Computed values

| compound | space group | case | functional | magnetic moment [Bohr magnetons per atom] |
|---|---|---|---|---|
| IrCoAl₂ | - | (110) film, slab thickness of about 10 Å | r2SCAN | 0.09 |
| Co3PtNi2 | - | (100) film, about 11 Å thick (on the ordered crystal's own axes) | HISS | 1.34 |
| cubic Sc₂IrCo | Fm3̄m | (1 1 0)-oriented surface, 8.9-Å-thick slab | HISS | 0.30 |
| monoclinic CdMn₂Br₆ | C2/m | sheet, 1-layer slab | TM | 1.11 |